Calculated properties

formula, case, functional, H-Ge distance (breaking bond) [Å], H-Ge Mayer bond order (breaking bond), H-O distance (forming bond) [Å], H-O Mayer bond order (forming bond), Ge-O distance (forming bond) [Å], Ge-O Mayer bond order (forming bond)
the transition state of the gas-phase addition WO2Cl2 + GeH4 → W(GeH3O)(OH)Cl2, singlet path, ωB97X-D3(BJ), 1.99, 0.31, 1.09, 0.67, 2.11, 0.52